Computed values

GeSb2Se2Te2 in R3m, sheet, 1 layer | LDA (remark: doubtful) | ionization potential (IP) 5.20 eV
beta-trisilicon tetranitride, neutral N vacancy (site 2 of 2), 28-site supercell | PBE (remark: doubtful) | total spin magnetic moment of the cell 0.439 μ_B | largest local magnetic moment (spin contribution) 0.062 μ_B
ZrSn3Se8 in P-3m1, sheet, 1 layer | r²SCAN+D3(BJ) | hole effective mass mh* harmonically averaged over directions 0.407 m0
rhombohedral ordered Na₀.₅Li₀.₅NbO₃ in #146 | PBEsol | εs 40.5